DFT results

Crystal	Theory	Remark	0 K thermochemical threshold energy [eV]
dissociative electron ionisation of an isolated TeO$_2$Cl$_2$ molecule giving neutral TeO$_2$Cl, Cl⁺ and 2 outgoing electrons	r²SCAN-D4//ωB97X-D3(BJ)	not checked against measurements	15.25